Calculated properties

We ran r2SCAN+rVV10 on a vacancy of O at the 180° domain wall on (100) in polar orthorhombic (Pca21) ZrO2 (with the tetragonal pattern reversed and the polar layers in register, charge 0, defect at (0.25, 0.75, 0.25) of the non-polar parent's cell, 3-fold O site, one defect per 51 Å² of wall) (remark: not checked against measurements) and found that its size of its energy difference between the two domains is 0.000 eV. We ran r2SCAN+rVV10 on substitutional La on the Hf site with a paired O vacancy at the 180° domain boundary on the (100) plane in polar Pca2₁ Hf0.5Zr0.5O2 (tetragonal pattern flipped across the wall, polar layers lined up, alternating cation planes stacked along c, complex in the +1 charge state occupying (0, 0, 0) and (0.25, -0.25, -0.25) of the nonpolar parent structure, 3-coordinated oxygen site, one complex every 51 Å² of wall) (remark: not checked against measurements; the defect partly reverses its neighbours; the defect changes its form as the wall passes; uncorrected for its images' field, which can attract the wall) and found that its size of its energy difference between the two domains is 0.234 eV. When Sr in place of Al at the 180° domain wall on (10-10) in wurtzite AlN (the zigzag inversion boundary IDB*, charge -1, one defect per 93 Å² of wall) is calculated with r2SCAN+rVV10 (remark: not checked against measurements; uncorrected for its images' field, which can attract the wall), the size of its energy difference between the two domains is 0.000 eV. We ran r2SCAN on r2SCAN+rVV10 geometries on a vacancy of oxygen at the 180-degree domain wall on (100) in polar orthorhombic (Pca21) HfO2 (no sign change of the tetragonal X2⁻ mode, polar layers in register, net charge 0, defect at fractional position (0.25, 0.25, 0.25) of the nonpolar parent, O site with CN = 4, wall area 51 Å² per defect) (remark: not checked against measurements) and found that its size of its energy difference between the two domains is 0.004 eV. When substitutional Si on the Hf site with a paired O vacancy at the 180° domain boundary on the (010) plane in polar Pca2₁ Hf0.5Zr0.5O2 (charge state 0, 3-fold O site, defect positions (0, 0, 0) and (0.25, -0.25, 0.25) in the cell of the nonpolar parent phase, alternating cation layers along c, tetragonal pattern and polar-layer registry preserved, 1 defect/53 Å² of wall) is calculated with PBEsol on r2SCAN+rVV10 geometries (remark: not checked against measurements; the defect partly reverses its neighbours), the size of its energy difference between the two domains is 0.344 eV. We ran HSE06 on r2SCAN+rVV10 geometries on substitutional Al on the Hf site with a paired O vacancy at the 180° domain boundary on the (100) plane in polar Pca2₁ HfO2 (with the tetragonal pattern reversed and the polar layers in register, charge +1, defect at (0, 0, 0) and (0.25, -0.25, -0.25) of the non-polar parent's cell, 3-fold O site, one defect per 51 Å² of wall) (remark: not checked against measurements; the defect partly reverses its neighbours; the defect changes its form as the wall passes; uncorrected for its images' field, which can attract the wall) and found that its size of its energy difference between the two domains is 0.659 eV. We ran LDA on r2SCAN+rVV10 geometries on a vacancy of oxygen at the 180-degree domain wall on (010) in polar orthorhombic (Pca21) Hf0.5Zr0.5O2 (polar layers in register with no change of tetragonal pattern, alternating cation planes normal to c, defect with q = +2 at (0.25, 0.75, 0.25) referred to the non-polar parent cell, O site in 3-fold coordination, domain boundary area of 53 Å² per defect) (remark: not checked against measurements; uncorrected for its images' field, which can attract the wall) and found that its size of its energy difference between the two domains is 0.003 eV. When substitutional Sr on the Hf site with a paired O vacancy at the 180° domain boundary on the (010) plane in polar Pca2₁ HfO2 (wall: tetragonal pattern retained and polar layers in register, charge: 0, defect positions: (0, 0, 0) and (0.25, -0.25, 0.25) in nonpolar parent cell, site: O (CN 3), wall area per complex: 53 Å²) is calculated with PBEsol on r2SCAN+rVV10 geometries (remark: not checked against measurements; the defect partly reverses its neighbours; the defect changes its form as the wall passes), the size of its energy difference between the two domains is 0.878 eV. When La dopant on the Hf site at the 180° (100) domain wall in orthorhombic Pca2_1 HfO2 (unflipped tetragonal distortion, zero polar-layer shift across the wall, q = -1, defect at x = 0.5, y = 0, z = 0.5 of the nonpolar parent cell, areal density 1/(51 Å²) on the wall) is calculated with HSE06 on r2SCAN+rVV10 geometries (remark: not checked against measurements; uncorrected for its images' field, which can attract the wall), the size of its energy difference between the two domains is 0.003 eV. We ran r2SCAN+rVV10 on Nb dopant on the Hf site at the 180° (100) domain wall in orthorhombic Pca2_1 HfO2 (unflipped tetragonal distortion, zero polar-layer shift across the wall, q = +1, defect at x = 0, y = 0, z = 0 of the nonpolar parent cell, areal density 1/(51 Å²) on the wall) (remark: not checked against measurements; uncorrected for its images' field, which can attract the wall) and found that its size of its energy difference between the two domains is 0.004 eV. When substitutional Y on the Zr site with a paired O vacancy at the 180° domain boundary on the (010) plane in polar Pca2₁ ZrO2 (wall: tetragonal pattern retained and polar layers in register, charge: +1, defect positions: (0, 0, 0) and (0.25, -0.25, -0.25) in nonpolar parent cell, site: O (CN 3), wall area per complex: 54 Å²) is calculated with r2SCAN+rVV10 (remark: not checked against measurements; uncorrected for its images' field, which can attract the wall; the defect changes its form as the wall passes), the size of its energy difference between the two domains is 0.032 eV. We ran LDA on r2SCAN+rVV10 geometries on Ta in place of Li at the 180° domain wall on (11-20) in R3c LiNbO3 (the Y wall, charge +4, defect at (0.25, 0.25, 0.25) of the non-polar parent's rhombohedral cell, one defect per 82 Å² of wall) (remark: not checked against measurements; uncorrected for its images' field, which can attract the wall) and found that its size of its energy difference between the two domains is 0.004 eV.